| Formula | System | Functional | Remark | Thermochemical onset at 0 K [eV] |
|---|---|---|---|---|
| gas-phase dissociative electron attachment e⁻ + Mg(NH2)(OtBu) → Mg(NH2)⁻ + OtBu | - | ωB97M-V//ωB97X-D3(BJ) | not checked against measurements | 3.16 |
| the gas-phase dissociative electron attachment e⁻ + GeH3(vinyl) → GeH2(vinyl)⁻ + H | - | B2GP-PLYP-D3(BJ)//ωB97X-D3(BJ) | not checked against measurements | 1.95 |
| gas-phase dissociative electron attachment e⁻ + Ta(NtBu)(NEt2)3 → Ta(NEt2)3 + NtBu⁻ | - | ωB97M-V//ωB97X-D3(BJ) | not checked against measurements | 5.94 |
| gas-phase electron-impact dissociative ionization e + YBr2(NH2) → YBr2⁺ + NH2 + 2e | - | ωB97M-V//ωB97X-D3(BJ) | not checked against measurements | 10.94 |
| gas-phase dissociative electron attachment e⁻ + SiH2Et2 → SiH2Et + C2H5⁻ | - | r2SCAN-D4//ωB97X-D3(BJ) | not checked against measurements | 3.73 |
| gas-phase ion-pair formation e⁻ + Ru(EtCp)Me(CO) → RuMe(CO)⁺ + EtCp⁻ + e⁻ | - | r2SCAN-D4//ωB97X-D3(BJ) | not checked against measurements | 9.63 |
| gas-phase dissociative ionization e⁻ + GeMe3(O2CH) → GeMe3 + O2CH⁺ (rearranged) + 2 e⁻ | - | r2SCAN-D4//ωB97X-D3(BJ) | not checked against measurements | 12.01 |
| dissociative attachment process e + IrO2(OH) → O⁻ + IrO(OH) in the gas phase | - | CCSD(T)//ωB97X-D3(BJ) | not checked against measurements; some of this molecule's thresholds have a large triples correction | 3.13 |
| gas-phase EI fragmentation RuClBr3 + e⁻ → [RuClBr2]⁺ + Br + 2e⁻ | - | ωB97M-V//ωB97X-D3(BJ) | not checked against measurements; a ground state's spin is unsure | 11.27 |
| gas-phase dissociative electron attachment e⁻ + MoO2EtCl → Mo(O)EtCl + O⁻ | - | r2SCAN-D4//ωB97X-D3(BJ) | not checked against measurements; a ground state's spin is unsure | 5.34 |
| gas-phase dissociative ionization e⁻ + ZrCl4(thf) → ZrCl4⁺ + THF + 2 e⁻ | thf: tetrahydrofuran | B2GP-PLYP-D3(BJ)//ωB97X-D3(BJ) | not checked against measurements | 12.33 |
| the gas-phase dissociative electron attachment e⁻ + NbO2 → NbO⁻ + O | - | B2GP-PLYP-D3(BJ)//ωB97X-D3(BJ) | not checked against measurements; spin-contaminated | 5.71 |